Calculated properties

Formula  Method  Remark  Thermochemical threshold Eth(0 K) [eV]
gas-phase dissociative electron attachment e⁻ + YCl2(OMe) → YCl(OMe) + Cl⁻  B2GP-PLYP-D3(BJ)//ωB97X-D3(BJ)  not checked against measurements  1.73
gas-phase dissociative electron attachment e⁻ + Mo(allyl)(CO)2 → Mo(CO)2 + allyl⁻  B2GP-PLYP-D3(BJ)//ωB97X-D3(BJ)  not checked against measurements; a ground state's spin is unsure  2.66